Simulation summary

the Bethe-Salpeter equation (on r²SCAN's bands) run on H2 O2 Zn1 in #164 finished: BSE-calculated electron–hole binding energy of the lowest-lying spin-singlet exciton = 0.521 eV, energy offset ΔE of the lowest optically bright exciton from the lowest singlet state = 419 meV, singlet–triplet energy gap ΔEST = 62.4 meV
the Bethe-Salpeter equation (on r²SCAN's bands) run on O2 Rb1 Y1 in #194, gap: G0W0 finished: BSE-calculated electron–hole binding energy of the lowest-lying spin-singlet exciton = 0.675 eV, energy offset ΔE of the lowest optically bright exciton from the lowest singlet state = 34 meV, splitting between the lowest singlet and the first non-dark singlet = 34 meV, first bright exciton's total oscillator strength = 1.08 per nm³, polarization-maximized oscillator strength of the lowest bright excitonic transition = 3.2 per nm³, singlet–triplet energy gap ΔEST = 127.8 meV
the Bethe-Salpeter equation (on r²SCAN's bands) run on SrBr2 in P-3m1 finished: BSE-calculated electron–hole binding energy of the lowest-lying spin-singlet exciton = 0.730 eV, energy offset ΔE of the lowest optically bright exciton from the lowest singlet state = 0.000 meV, first bright exciton's total oscillator strength = 1.17 per nm³, singlet–triplet energy gap ΔEST = 95.4 meV
the Bethe-Salpeter equation (on r²SCAN's bands) run on N2 Na1 Nb1 in #33 finished: BSE-calculated electron–hole binding energy of the lowest-lying spin-singlet exciton = 0.376 eV, energy offset ΔE of the lowest optically bright exciton from the lowest singlet state = 0.000 meV, splitting between the lowest singlet and the first non-dark singlet = 0.000 meV, first bright exciton's total oscillator strength = 2.70 per nm³, polarization-maximized oscillator strength of the lowest bright excitonic transition = 8.1 per nm³, singlet–triplet energy gap ΔEST = 80.6 meV
the Bethe-Salpeter equation (on r²SCAN's bands) run on Ge3 Nb1 O9 Rb1 in #188, gap: G0W0 finished: BSE-calculated electron–hole binding energy of the lowest-lying spin-singlet exciton = 1.582 eV, energy offset ΔE of the lowest optically bright exciton from the lowest singlet state = 0.000 meV, splitting between the lowest singlet and the first non-dark singlet = 0.000 meV, first bright exciton's total oscillator strength = 0.25 per nm³, polarization-maximized oscillator strength of the lowest bright excitonic transition = 0.7 per nm³, singlet–triplet energy gap ΔEST = 327.8 meV
the Bethe-Salpeter equation (on r²SCAN's bands) run on Mg5 O18 Ta4 Zn3 in #143, gap: G0W0 finished: BSE-calculated electron–hole binding energy of the lowest-lying spin-singlet exciton = 0.701 eV, energy offset ΔE of the lowest optically bright exciton from the lowest singlet state = 0.000 meV, splitting between the lowest singlet and the first non-dark singlet = 0.000 meV, first bright exciton's total oscillator strength = 0.16 per nm³, polarization-maximized oscillator strength of the lowest bright excitonic transition = 0.2 per nm³, singlet–triplet energy gap ΔEST = 154.1 meV
the Bethe-Salpeter equation (on r²SCAN's bands) run on Na4O(O2) in P2/m finished: BSE-calculated electron–hole binding energy of the lowest-lying spin-singlet exciton = 1.816 eV, energy offset ΔE of the lowest optically bright exciton from the lowest singlet state = 653 meV, first bright exciton's total oscillator strength = 0.88 per nm³, polarization-maximized oscillator strength of the lowest bright excitonic transition = 2.6 per nm³, singlet–triplet energy gap ΔEST = 1077.5 meV
the Bethe-Salpeter equation (on r²SCAN's bands) run on F3 H4 N1 Sn1 in #8 finished: BSE-calculated electron–hole binding energy of the lowest-lying spin-singlet exciton = 1.582 eV, energy offset ΔE of the lowest optically bright exciton from the lowest singlet state = 0.000 meV, splitting between the lowest singlet and the first non-dark singlet = 0.000 meV, first bright exciton's total oscillator strength = 3.47 per nm³, polarization-maximized oscillator strength of the lowest bright excitonic transition = 10.4 per nm³, singlet–triplet energy gap ΔEST = 1874.9 meV
the Bethe-Salpeter equation (on r²SCAN's bands) run on SrUO4 in R-3m finished: BSE-calculated electron–hole binding energy of the lowest-lying spin-singlet exciton = 0.713 eV, energy offset ΔE of the lowest optically bright exciton from the lowest singlet state = 43 meV, first bright exciton's total oscillator strength = 6.24 per nm³, singlet–triplet energy gap ΔEST = 296.9 meV
the Bethe-Salpeter equation (on r²SCAN's bands) run on Na3 O3 Se1 V1 in #161, gap: G0W0 finished: BSE-calculated electron–hole binding energy of the lowest-lying spin-singlet exciton = 2.033 eV, splitting between the lowest singlet exciton and the first bright exciton = 328 meV, first bright exciton's total oscillator strength = 1.10 per nm³, polarization-maximized oscillator strength of the lowest bright excitonic transition = 3.3 per nm³, singlet–triplet energy gap ΔEST = 261.9 meV
the Bethe-Salpeter equation (on r²SCAN's bands) run on K1 Li1 S1 in #129, gap: G0W0 finished: BSE-calculated electron–hole binding energy of the lowest-lying spin-singlet exciton = 0.441 eV, energy offset ΔE of the lowest optically bright exciton from the lowest singlet state = 0.000 meV, splitting between the lowest singlet and the first non-dark singlet = 0.000 meV, first bright exciton's total oscillator strength = 3.12 per nm³, polarization-maximized oscillator strength of the lowest bright excitonic transition = 4.7 per nm³, singlet–triplet energy gap ΔEST = 63.0 meV
the Bethe-Salpeter equation (on r²SCAN's bands) run on K1 Na1 O4 S1 in #156 finished: BSE-calculated electron–hole binding energy of the lowest-lying spin-singlet exciton = 1.382 eV, splitting between the lowest singlet and the first non-dark singlet = 73 meV, singlet–triplet energy gap ΔEST = 223.6 meV
the Bethe-Salpeter equation (on r²SCAN's bands) run on O8 S3 in #1, gap: G0W0 finished: BSE-calculated electron–hole binding energy of the lowest-lying spin-singlet exciton = 2.747 eV, energy offset ΔE of the lowest optically bright exciton from the lowest singlet state = 0.000 meV, splitting between the lowest singlet and the first non-dark singlet = 0.000 meV, first bright exciton's total oscillator strength = 0.82 per nm³, polarization-maximized oscillator strength of the lowest bright excitonic transition = 2.4 per nm³, singlet–triplet energy gap ΔEST = 1233.4 meV
the Bethe-Salpeter equation (on r²SCAN's bands) run on Br3 Li6 N1 in #148 finished: BSE-calculated electron–hole binding energy of the lowest-lying spin-singlet exciton = 0.467 eV, energy offset ΔE of the lowest optically bright exciton from the lowest singlet state = 0.000 meV, first bright exciton's total oscillator strength = 0.45 per nm³, polarization-maximized oscillator strength of the lowest bright excitonic transition = 1.4 per nm³
the Bethe-Salpeter equation (on r²SCAN's bands) run on Cl1 Cs1 O3 in #160, gap: HSE06 finished: BSE-calculated electron–hole binding energy of the lowest-lying spin-singlet exciton = 2.770 eV, splitting between the lowest singlet and the first non-dark singlet = 0.000 meV, singlet–triplet energy gap ΔEST = 1048.6 meV
the Bethe-Salpeter equation (on r²SCAN's bands) run on F1 Na1 O3 U1 in #160 finished: BSE-calculated electron–hole binding energy of the lowest-lying spin-singlet exciton = 0.999 eV, energy offset ΔE of the lowest optically bright exciton from the lowest singlet state = 0.000 meV, first bright exciton's total oscillator strength = 0.71 per nm³, singlet–triplet energy gap ΔEST = 37.9 meV
the Bethe-Salpeter equation (on r²SCAN's bands) run on Ca2 H6 Os1 in #225, gap: G0W0 finished: BSE-calculated electron–hole binding energy of the lowest-lying spin-singlet exciton = 0.817 eV, singlet–triplet energy gap ΔEST = 165.5 meV
the Bethe-Salpeter equation (on r²SCAN's bands) run on Ca1 Cl1 I1 in #156 finished: BSE-calculated electron–hole binding energy of the lowest-lying spin-singlet exciton = 1.119 eV, energy offset ΔE of the lowest optically bright exciton from the lowest singlet state = 1 meV, first bright exciton's total oscillator strength = 3.14 per nm³, singlet–triplet energy gap ΔEST = 208.9 meV
the Bethe-Salpeter equation (on r²SCAN's bands) run on Sr2MgH6 in P-3m1 finished: BSE-calculated electron–hole binding energy of the lowest-lying spin-singlet exciton = 0.310 eV, energy offset ΔE of the lowest optically bright exciton from the lowest singlet state = 163 meV, splitting between the lowest singlet and the first non-dark singlet = 163 meV, first bright exciton's total oscillator strength = 3.09 per nm³, polarization-maximized oscillator strength of the lowest bright excitonic transition = 9.3 per nm³
the Bethe-Salpeter equation (on r²SCAN's bands) run on Br2 Mo1 O4 Zn2 in #5 finished: BSE-calculated electron–hole binding energy of the lowest-lying spin-singlet exciton = 1.877 eV, energy offset ΔE of the lowest optically bright exciton from the lowest singlet state = 247 meV, first bright exciton's total oscillator strength = 0.12 per nm³, singlet–triplet energy gap ΔEST = 415.5 meV
the Bethe-Salpeter equation (on r²SCAN's bands) run on F2 Ge1 S1 in #36 finished: BSE-calculated electron–hole binding energy of the lowest-lying spin-singlet exciton = 1.995 eV, energy offset ΔE of the lowest optically bright exciton from the lowest singlet state = 1543 meV, first bright exciton's total oscillator strength = 5.98 per nm³, polarization-maximized oscillator strength of the lowest bright excitonic transition = 18.0 per nm³, singlet–triplet energy gap ΔEST = 380.8 meV
the Bethe-Salpeter equation (on r²SCAN's bands) run on Br3 Cd1 Na1 in #161 finished: BSE-calculated electron–hole binding energy of the lowest-lying spin-singlet exciton = 0.413 eV, energy offset ΔE of the lowest optically bright exciton from the lowest singlet state = 55 meV, first bright exciton's total oscillator strength = 0.65 per nm³, singlet–triplet energy gap ΔEST = 64.8 meV
the Bethe-Salpeter equation (on r²SCAN's bands) run on GeO2 in I-42d, gap: G0W0 finished: BSE-calculated electron–hole binding energy of the lowest-lying spin-singlet exciton = 1.129 eV, energy offset ΔE of the lowest optically bright exciton from the lowest singlet state = 0.000 meV, first bright exciton's total oscillator strength = 0.26 per nm³, polarization-maximized oscillator strength of the lowest bright excitonic transition = 0.4 per nm³, singlet–triplet energy gap ΔEST = 384.4 meV
the Bethe-Salpeter equation (on r²SCAN's bands) run on Cl1 Cs1 O6 Sb4 in #191 finished: BSE-calculated electron–hole binding energy of the lowest-lying spin-singlet exciton = 0.779 eV, energy offset ΔE of the lowest optically bright exciton from the lowest singlet state = 173 meV, first bright exciton's total oscillator strength = 4.66 per nm³, polarization-maximized oscillator strength of the lowest bright excitonic transition = 7.0 per nm³, singlet–triplet energy gap ΔEST = 614.3 meV